Computed values

| Formula | Symmetry | System | Method | Result | experiment |
|---|---|---|---|---|---|
| Cu2ZnSnS4 | I-4 | C substituting for S, 1 in 16 | r²SCAN | lattice parameter along the a axis 5.379 Å; unit-cell parameter c 10.68 Å; mean dopant–neighbour distance over the 4 closest atoms 1.983 Å; relative change in mean atomic volume -2.570 % | - |
| ScRa$_2$SbO$_6$ | Fm-3m | Hf replacing Sc (Hf$_{\mathrm{Sc}}$), 1/4 substitution | r²SCAN | lattice parameter along the a axis 8.369 Å; mean dopant–neighbour distance over the 6 closest atoms 2.096 Å; relative change in mean atomic volume 1.635 % | - |
| ordered Sc$_{0.25}$In$_{0.25}$Ga$_{0.5}$N | C2/m | Si replacing Ga (Si$_{\mathrm{Ga}}$), 1/8 substitution | r²SCAN | lattice parameter along the a axis 10.36 Å; b 3.107 Å; unit-cell parameter c 5.357 Å; mean dopant–neighbour distance over the 6 closest atoms 2.005 Å; relative change in mean atomic volume -0.665 % | - |
| AlAgPtY$_3$Mg$_3$ | P-6 | - | r²SCAN | lattice parameter along the a axis 7.887 Å; unit-cell parameter c 3.817 Å; density ρ 5.407 g/cm^3; average nearest-neighbor distance ⟨d$_{NN}$⟩ 2.858 Å; average distance from Pt to its 9 nearest neighbors 2.956 Å | - |
| Cu$_2$Pt$_3$ | P-3m1 | - | r²SCAN | lattice parameter along the a axis 2.714 Å; unit-cell parameter c 10.96 Å | - |
| BeRbI$_3$ | C2/m | - | HSE06 | lattice parameter along the a axis 12.92 Å; b 10.25 Å; unit-cell parameter c 6.285 Å; density ρ 3.813 g/cm^3; average nearest-neighbor distance ⟨d$_{NN}$⟩ 2.677 Å; cell angle beta (conventional cell) 96.16 deg | - |
| Al$_5$AuPtSr | Imm2 | - | r²SCAN | lattice parameter along the a axis 4.140 Å; b 7.411 Å; unit-cell parameter c 10.03 Å; density ρ 6.631 g/cm^3; average nearest-neighbor distance ⟨d$_{NN}$⟩ 2.590 Å; separation of the closest pair of atoms 2.392 Å | - |
| ordered Cd$_{0.125}$Zn$_{0.875}$Se$_{0.125}$Te$_{0.875}$ | Pm | - | r²SCAN | lattice parameter along the a axis 7.485 Å; b 4.320 Å; unit-cell parameter c 14.37 Å | - |
| La2Pd2Cu | C2/m | Ag substituting for Cu, 1 in 6 | r²SCAN | lattice parameter along the a axis 9.706 Å; b 5.691 Å; unit-cell parameter c 4.620 Å; mean dopant–neighbour distance over the 4 closest atoms 2.817 Å; relative change in mean atomic volume 0.906 % | - |
| HfTa2Al2 | P4/mbm | - | r²SCAN | lattice parameter along the a axis 7.172 Å; unit-cell parameter c 3.424 Å; density ρ 11.21 g/cm^3; average nearest-neighbor distance ⟨d$_{NN}$⟩ 2.640 Å; separation of the closest pair of atoms 2.502 Å | - |
| PtHf$_3$S$_4$Te$_4$ | P2/m | - | r²SCAN+D3(BJ) | lattice parameter along the a axis 6.650 Å; b 3.754 Å; unit-cell parameter c 12.79 Å | - |
| Sr2CN2ClBr | Cm | Ga substituting for C, 25% Ga | HSE06 | lattice parameter along the a axis 10.14 Å; b 4.297 Å; unit-cell parameter c 7.438 Å; mean dopant–neighbour distance over the 2 closest atoms 1.753 Å; relative change in mean atomic volume 2.275 % | - |
| ordered Mg$_{0.5}$Zn$_{0.5}$Se$_{0.25}$Te$_{0.75}$ | Pm | Bi replacing Se (Bi$_{\mathrm{Se}}$), 1/4 substitution | r²SCAN | lattice parameter along the a axis 7.581 Å; b 4.395 Å; unit-cell parameter c 7.680 Å; mean dopant–neighbour distance over the 4 closest atoms 2.782 Å; relative change in mean atomic volume 1.879 % | - |
| Hf2Zr2Al2C5 | Cm | Fe substituting for Al (4-fold site), 1 in 6 | r²SCAN | lattice parameter along the a axis 5.844 Å; b 3.374 Å; unit-cell parameter c 14.84 Å; mean dopant–neighbour distance over the 4 closest atoms 1.960 Å; relative change in mean atomic volume -1.235 % | - |
| PdRh$_2$MgB | P2/m | Au replacing Pd (Au$_{\mathrm{Pd}}$), 1/6 substitution | r²SCAN | lattice parameter along the a axis 4.086 Å; b 4.086 Å; unit-cell parameter c 4.142 Å; mean dopant–neighbour distance over the 2 closest atoms 2.134 Å; relative change in mean atomic volume 0.583 % | - |
| NiRh2S4 | I41/amd | Co substituting for Ni, 1 in 4 | PBEsol | lattice parameter along the a axis 6.755 Å; unit-cell parameter c 9.579 Å; mean dopant–neighbour distance over the 4 closest atoms 2.102 Å; relative change in mean atomic volume -0.531 % | - |
| Ni$_5$Co | Cmmm | - | PBEsol | lattice parameter along the a axis 3.466 Å; b 10.41 Å; unit-cell parameter c 3.459 Å | - |
| Sn$_2$AuLa$_5$ | Pbam | Sb replacing Sn (Sb$_{\mathrm{Sn}}$), 25% Sb doping | r²SCAN | lattice parameter along the a axis 8.411 Å; b 12.96 Å; unit-cell parameter c 4.858 Å; mean dopant–neighbour distance over the 9 closest atoms 3.456 Å; relative change in mean atomic volume -0.348 % | - |
| In$_4$HgAs$_4$Se | R3m | Pb replacing In (Pb$_{\mathrm{In}}$) (site 2 of 4), 3.57% Pb doping | r²SCAN | lattice parameter along the a axis 4.339 Å; unit-cell parameter c 53.21 Å; mean dopant–neighbour distance over the 4 closest atoms 2.758 Å; relative change in mean atomic volume 0.704 % | - |
| tetragonal lanthanum vanadate | I4$_1$/amd | W replacing vanadium (W$_{\mathrm{V}}$), 25% W doping | r²SCAN | lattice parameter along the a axis 7.484 Å; unit-cell parameter c 6.633 Å; mean dopant–neighbour distance over the 4 closest atoms 1.789 Å; relative change in mean atomic volume 1.821 % | - |
| Bi$_2$AuMg$_6$ | P-62m | - | r²SCAN | lattice parameter along the a axis 7.635 Å; unit-cell parameter c 4.163 Å | - |
| rutile GeO2 | P42/mnm | Sn substituting for Ge, 1 in 16 | r²SCAN | lattice parameter along the a axis 4.434 Å; unit-cell parameter c 2.892 Å; mean dopant–neighbour distance over the 6 closest atoms 2.012 Å; relative change in mean atomic volume 1.829 % | - |
| Cu$_2$Ag$_5$ | C2/m | - | r²SCAN | lattice parameter along the a axis 9.577 Å; b 2.880 Å; unit-cell parameter c 7.944 Å | - |
| VPd2Ag | Cmmm | - | r²SCAN | lattice parameter along the a axis 3.918 Å; b 3.934 Å; unit-cell parameter c 7.799 Å; density ρ 10.27 g/cm^3; average nearest-neighbor distance ⟨d$_{NN}$⟩ 2.676 Å; average distance from Ag to its 12 nearest neighbors 2.855 Å | - |
| BaScAsO5 | C2/c | - | HSE06 | lattice parameter along the a axis 7.176 Å; b 9.595 Å; unit-cell parameter c 7.442 Å | - |
| skutterudite Ru$_4$PrP$_{12}$ | - | - | PBEsol | lattice parameter along the a axis 8.009 Å | a = 8.042 Å (filled skutterudite) |
| Co35Sb | P-6m2 | - | r²SCAN | lattice parameter along the a axis 7.469 Å; unit-cell parameter c 8.104 Å | - |
| ScLa$_2$ | R32 | Ca replacing La (Ca$_{\mathrm{La}}$) (next to 6 La and 6 Sc), 1/16 substitution | r²SCAN | lattice parameter along the a axis 6.334 Å; unit-cell parameter c 17.05 Å; mean dopant–neighbour distance over the 12 closest atoms 3.669 Å; relative change in mean atomic volume 0.331 % | - |
| CaNi2Cu4 | I4/mmm | - | r²SCAN | lattice parameter along the a axis 6.224 Å; unit-cell parameter c 4.799 Å; density ρ 7.354 g/cm^3; average nearest-neighbor distance ⟨d$_{NN}$⟩ 2.459 Å; separation of the closest pair of atoms 2.400 Å | - |
| La5Cu2Bi | I4/mcm | Sb substituting for Bi, 1 in 4 | r²SCAN | lattice parameter along the a axis 8.410 Å; unit-cell parameter c 13.51 Å; mean dopant–neighbour distance over the 10 closest atoms 3.468 Å; relative change in mean atomic volume -0.523 % | - |
| Al$_5$GaAs$_3$Sb$_3$ | Pm | Ti replacing Al (Ti$_{\mathrm{Al}}$) (site 2 of 5), 1/20 substitution | r²SCAN | lattice parameter along the a axis 7.249 Å; b 4.202 Å; unit-cell parameter c 10.26 Å; mean dopant–neighbour distance over the 4 closest atoms 2.598 Å; relative change in mean atomic volume 0.425 % | - |
| Y$_5$SiSe$_4$ | I4/m | - | r²SCAN | lattice parameter along the a axis 9.167 Å; unit-cell parameter c 5.776 Å | - |